Simulation summary

crystal & symmetry & case & theory & remark & result \\
\hline
Al$_2$BRh$_6$ & No. 225 & In incorporated on the Al sublattice (In$_\text{Al}$), 1 of 8 replaced & DFT-PBEsol & - & mean density of states in a window of roughly ±0.4 eV centred on E$_F$ 0.751 states/eV per atom \\
CrMo$_5$N$_8$W$_2$ & No. 156 & C incorporated on the N sublattice (C$_\text{N}$) (site 5 of 8), with 12.5% carbon & rMGGAC & - & mean density of states in a window of roughly ±0.4 eV centred on E$_F$ 0.433 states/eV per atom \\
ordered ScHf$_{1.5}$Zr$_{0.5}$Zn$_3$ & No. 107 & - & hybrid DFT (HSE06) & - & mean density of states in a window of roughly ±0.4 eV centred on E$_F$ 0.471 states/eV per atom; mixing energy relative to ScZr$_2$Zn$_3$ and ScHf$_2$Zn$_3$ in the P4/mmm structure -0.592 meV atom⁻¹ \\
Mo$_3$Ta$_2$Ti & No. 123 & neutral Mo vacancy (V$_\text{Mo}$) (next to 8 Ta), 24 atoms per supercell & DFT (r2SCAN) & - & mean density of states in a window of roughly ±0.4 eV centred on E$_F$ 1.138 states/eV per atom \\
Ir$_3$Ni$_4$ & No. 139 & neutral Ir vacancy (V$_\text{Ir}$) (next to 8 Ir and 4 Ni), 35 atoms per supercell & DFT (r2SCAN) & - & mean density of states in a window of roughly ±0.4 eV centred on E$_F$ 1.470 states/eV per atom \\
Y5Ru2Ga & Fmmm & - & DFT-PBEsol & - & mean density of states in a window of roughly ±0.4 eV centred on E$_F$ 0.781 states/eV per atom \\
AuC$_2$InTi$_4$ & No. 187 & Pb incorporated on the In sublattice (Pb$_\text{In}$), 1 of 4 replaced & r2SCAN+SOC & - & mean density of states in a window of roughly ±0.4 eV centred on E$_F$ 0.549 states/eV per atom \\
Ni$_2$PdSe$_2$ & No. 12 & Pt incorporated on the Ni sublattice (Pt$_\text{Ni}$), 1 of 16 replaced & BEEF-vdW & - & mean density of states in a window of roughly ±0.4 eV centred on E$_F$ 0.759 states/eV per atom \\
BaGa & No. 139 & Sn incorporated on the Ga sublattice (Sn$_\text{Ga}$), with 6.25% tin & DFT (r2SCAN) & doubtful: the cells may differ in a second way, such as a distortion that only some of them made, so their differences needn't come from the stated change & mean density of states in a window of roughly ±0.4 eV centred on E$_F$ 0.600 states/eV per atom \\
Au$_2$BaSn & No. 166 & Zn incorporated on the Au sublattice (Zn$_\text{Au}$), 1 of 16 replaced & HSE12s & - & mean density of states in a window of roughly ±0.4 eV centred on E$_F$ 0.320 states/eV per atom \\
Cu$_3$Pd$_{13}$ & No. 38 & Pt incorporated on the Pd sublattice (Pt$_\text{Pd}$) (site 3 of 7), 1 of 26 replaced & r2SCAN+rVV10 & - & mean density of states in a window of roughly ±0.4 eV centred on E$_F$ 1.366 states/eV per atom \\
Co$_3$Cu$_5$Ru$_2$ & No. 187 & Fe incorporated on the Ru sublattice (Fe$_\text{Ru}$), with 25% iron & OFR2 & doubtful & mean density of states in a window of roughly ±0.4 eV centred on E$_F$ 0.754 states/eV per atom; spin polarisation in the vicinity of the Fermi level -21.78 %; total spin magnetic moment of the cell 9.122 μ_B; maximum local spin moment 2.620 μ_B \\
GaPt$_4$Sn & No. 123 & neutral Pt on the Ga site (Pt$_\text{Ga}$), 24 atoms per supercell & hybrid DFT (HSE06) & - & mean density of states in a window of roughly ±0.4 eV centred on E$_F$ 0.382 states/eV per atom \\
CrFeRh14 & P4/mmm & neutral Rh vacancy (site 2 of 5), 32-atom cell & r2SCAN+rVV10 & - & mean density of states in a window of roughly ±0.4 eV centred on E$_F$ 1.158 states/eV per atom; spin polarisation in the vicinity of the Fermi level 12.32 %; maximum local spin moment 3.392 μ_B \\
Ta4NbTe4 & I4/m & - & HSE12s & - & mean density of states in a window of roughly ±0.4 eV centred on E$_F$ 0.444 states/eV per atom \\
Zr2ZnN & P63/mmc & B substituting for N, 25% B & hybrid DFT (HSE06) & - & mean density of states in a window of roughly ±0.4 eV centred on E$_F$ 0.426 states/eV per atom \\